compound  space group  functional  ΔHf [eV per atom]
CrTe  P63/mmc  r2SCAN  -0.37
trigonal Sc2H2S  P-3m1  r2SCAN  -1.33
orthorhombic RuGaAl  Fdd2  r2SCAN  -0.62
monoclinic LuCu6Ta7O22  C2  r²SCAN+U  -2.54
orthorhombic MgScAlO4  Imma  r2SCAN  -3.35
Ta2Cr4Si5  Ibam  r2SCAN  -0.38
tetragonal CuMg2ScTe4  I-42m  r²SCAN+rVV10  -0.86
trigonal Pb3In3Mo2S4  P3m1  r2SCAN  -0.43